DFT results

| formula | symmetry | system | method | remark | result |
|---|---|---|---|---|---|
| Sn2SeS | #31 | temperature: 600, bands: hse06, carriers: holes, doping: 19 | perturbation theory (r2SCAN) | - | high-frequency dielectric constant used as input to AMSET 13.8 |
| GaZnAgSe3 | #8 | - | r²SCAN | - | D_calc 5.49 g/cm3; decomposition energy (negative if stable) 21 meV per atom; E_coh 3.08 eV per atom |
| CdAg2SiS4 | #7 | - | r²SCAN | - | atomic volume 22.3 Å3/atom |
| CuSbS | #62 | temperature: 300, bands: hse06, doping: 19 | Boltzmann transport at a constant relaxation time (r2SCAN's bands fitted to HSE06's, with spin-orbit coupling) | - | Seebeck coefficient at 300 K and an electron concentration of 10¹⁹ cm⁻³ in the constant relaxation time approximation -304 μV/K; conductivity mass of electrons (n = 10¹⁹ cm⁻³, T = 300 K) 0.41 m₀; N_v*K* (n-type, 10¹⁹ cm⁻³, 300 K) 4.1; peak thermoelectric power factor (PF) for electrons at 300 K with a constant relaxation time of 10 fs 11.0 μW/(cm K²); n-type PF_max (best axis, 300 K, τ = 10 fs) 21.1 μW/(cm K²); ratio of the maximum n-type power factor along the best axis to the worst-axis power factor at the same carrier concentration and 300 K 6.5 |
| strontium gallium tantalate | #87 | - | r²SCAN | - | lattice thermal conductivity along the a axis at 300 K from the Boltzmann transport equation with r2SCAN 4.16 W/m-K; component of the lattice thermal conductivity tensor along b at 300 K (DFT-r2SCAN, BTE) 4.16 W/m-K; κ_L along c at 300 K (r2SCAN-BTE) 5.02 W/m-K; MFP below which phonons contribute 50% of κ_lat at 300 K (r²SCAN, BTE) 3.2 nm; κ_L (avg., isotopically pure, 300 K, r2SCAN-BTE) 4.45 W/m-K; four-phonon contribution to the total scattering rate of heat-carrying phonons at 300 K (BTE, r2SCAN) 15.0 % |
| SnCaBa | #62 | - | G0W0 with the Wannier-Mott model (from r2SCAN) | with the binding by the Wannier-Mott model | computed optical bandgap at the G0W0/BSE level 0.69 eV; lowest zero-momentum exciton energy E_X (G0W0/BSE) 0.75 eV |
| InAgBa2O4 | #123 | - | HSE | - | computed bandgap 2.48 eV |
| OsAsP | #10 | - | r2SCAN+rVV10 | - | magnetic moment per atom 0.00 μ_B/atom |
| benitoite-type BaSi4O9 | - | - | r²SCAN | - | computed bandgap 5.04 eV |
| SmNi2Ge2 | I4/mmm | - | r²SCAN | - | G-modulus 56 GPa; elastic modulus (E) 145 GPa |
| Rh2CrTiB2 | #189 | - | r²SCAN | - | G-modulus 131 GPa; elastic modulus (E) 331 GPa |
| TiNbB2 | Amm2 | double counting: fixed, kelvin: 600 | r2SCAN+DMFT at 600 K with a fixed double counting | - | magnetic-ion character at the poorer band edge in DMFT, set to 0 if gapless or if a wide band determines the gap 0.00 % |
| BaAg4Ge2 | R-3m | - | r²SCAN | - | atomic volume 22.2 Å3/atom |
| Ta5Ge3 | I4/mcm | (310) surface | r²SCAN | - | surface formation energy 2.24 J/m2 |
| indium(II) chloride | #52 | - | a calculation of effective masses (r2SCAN on HSE06's structure, without spin-orbit coupling) | - | energy separation to the next band at the valence band maximum 0.00 eV |
| GaS2 | #2 | - | DD-r2SCANH with spin-orbit coupling | - | computed bandgap 2.68 eV |